DFT results

PBE0 gives ordered GaP₀.₅As₀.₅ (space group P3m1, #156) a calculated VBM–CBM gap of 2.19 eV. Measurements on GaP0.5As0.5 (alloy, F-43m) find a band gap of 2.05 eV.

PBE+D3(BJ) gives ordered Sn₀.₅Ge₀.₅O₂ (space group P2₁/c, #14) (-0.8% equibiaxial strain in (001)) a calculated VBM–CBM gap of 1.13 eV.